DFT results

* hafnium nickel germanide (Hf$_4$NiGe$_4$) (space group C2/m, no. 12), vanadium replacing Hf (14-fold site), 1 in 12: hybrid DFT (HSE06) DOS near E$_F$ (about ±0.4 eV) 0.350 states/eV per atom
* YbPb3 (space group Pm-3m), (111) surface, 5.6 Å film: r2SCAN+SOC (remark: doubtful) DOS near E$_F$ (about ±0.2 eV) 2.808 states/eV per atom
* Ta-W-Mo compound Ta$_2$W$_3$Mo$_2$ (space group C2/m, no. 12), neutral Ta antisite on the W site (TaW) (14-fold site), 28-atom cell, from the pure elements: DFT-PBEsol ΔE$_f$ -0.16 eV
* HfPtNi4 (space group F-43m), neutral Hf-on-Ni antisite, 24-atom cell, from the pure elements: SevenNet-l3i5 (machine-learned potential) ΔE$_f$ 0.13 eV